Calculated properties

zinc blende gallium arsenide, S_As-Ga_As associate, charge 0, spin 1/2, about C1 symmetry, nucleus: Ga with 4 Ga at 2.37 to 2.52 Å, part of the defect and with the most spin by r²SCAN on HSE06 geometries (remark: sensitive to the k-mesh; the isotropic part lacks core polarization; in a test radical the isotropic part was over 25% off the all-electron value) => isotropic hyperfine parameter a(⁶⁹Ga) -94.2 MHz, ⁶⁹Ga anisotropic hyperfine parameter b (A∥ = a + 2b) 76.4 MHz
Ge(100)-(2×1), with one SH and one H on each dimer, and every SH on the same side of the row, reaction S-H* + WF6 → S-WF5* + HF (first ligand exchange), 1.28 nm² cell by HSE06-D3(BJ)//r²SCAN+rVV10 with a ωB97M-V cluster correction (remark: r2SCAN+rVV10 missed its lab check on barriers) => activation barrier from the adsorbed state 1.11 eV, ΔETS with reactants at infinite separation as reference 0.75 eV, Eb,rev referenced to the adsorbed products 0.61 eV, ΔE‡_overall, largest rise from any state to a subsequent one, desorption step included 1.11 eV
amorphous oxide of In and Ga in the atomic ratio 1:5, O atom (neighbours Ga at 1.85 Å (which has 4 O), Ga at 1.85 Å (4 O), Ga at 1.97 Å (5 O); 2.5 Å from the defect) at an O vacancy (charge 0; the missing O was bonded to 3 Ga; nearest metals Ga at 1.5 Å, Ga at 2.0 Å, Ga at 2.1 Å, In at 3.5 Å and Ga at 3.7 Å) by LAK with a full core hole on r²SCAN geometries (remark: such values missed their lab check; a learned potential made the glass) => E_onset(with defect) − E_onset(without defect) for the same atom's O K-edge absorption 0.01 eV, change in oxygen K-edge X-ray absorption centroid energy from that of the same atom without the defect -0.07 eV
wurtzite aluminum nitride, H_i-Zn_Al associate, total magnetic moment 1 μB for q = +1 and 0 μB for q = 0 by r²SCAN (remark: one charge would lose its carrier to a band; from an extrapolated curve; such barriers missed their lab check, and real ones can be far lower) => Eb (Marcus), hole capture, q = 0 0.19 eV
MoCl5 adsorbed on bare In0.5Ga0.5As(110), coverage 0.69 per nm², intact by r²SCAN+rVV10 (remark: this method missed its lab check; partly dissociated, with a bond stretched by over 18%; the alloy is an ordered stand-in) => E_slab+ads − E_slab − E_ads,free -2.31 eV
Al-site Ag at the [1-10] symmetric tilt Σ3 (111) grain boundary in CsCl-type NiAl, 1 solute atom per 0.57 nm² by r²SCAN (remark: not checked against measurements) => solute binding energy at the most stable site relative to a substitutional site in bulk NiAl, negative if bound -0.39 eV
intact Si–O bond close to the SiO2/Ge(001) interface, 1.8 Å into the amorphous SiO2 from interface 1, total charge 0, reaction: Si-O + H2 → Si-H + H-O by r²SCAN (remark: one path at one site in one model; may include a change elsewhere in the stack; only H's modes are counted; not checked against measurements) => ZPE correction to the forward barrier (H) 0.074 eV, zero-point energy of the transition state minus that of the reactant state, with deuterium 0.053 eV, change in reverse barrier height due to zero-point energy, H case -0.132 eV, zero-point correction to the reverse barrier with deuterium -0.094 eV, ZPE(final state) − ZPE(initial state), H isotope 0.206 eV, zero-point vibrational energy (ZPVE) correction to the energy of reaction, deuterium case 0.146 eV
thermal atomic layer deposition of molybdenum from Mo(N(CH3)2)4 and NH3 on the Mo(110) surface, doses: 10 Pa for 2 s then 100 Pa for 10 s, with 5 s purges by a mean-field microkinetic model on rev-vdW-DF2 (worse than guessing on published processes) (remark: this model missed its lab check; the model has no sink for the precursor's carbon, so any that stays limits growth; saturation is unsure, as dense layers rebuild the surface; no growth of Mo, with solid C favoured; that may be false, as this functional puts deposition too far uphill) => net GPC (Mo, 400 °C) 0.0052 atoms/nm²